{"formula": "Si segregant at the O-terminated Rh(111)/SiO2(0001) coincidence interface (SiO2 as α-quartz)", "case": "one solute atom per 0.81 nm², matched at 13:4 surface cells, rotated by 13.9°, SiO2 strained by -1.5% and -1.5%", "xc": "RPBE", "remark": "the same calculation in r2SCAN missed its lab check; an idealized interface, with no sites tried inside the SiO2; may depend strongly on the coverage; the fracture surfaces are metastable; the bare oxygen-rich face may have a lower form", "Rice-Wang change in the work of separation per solute atom (negative if embrittling) (solute on the Rh fracture surface) [eV]": 2.02}